DFT-r2SCAN run on Nb2Ta2Ti (space group C2/m) finished: bulk modulus = 171 GPa
DFT-r2SCAN run on FrKN4 (space group I41/amd) finished: bulk modulus = 20 GPa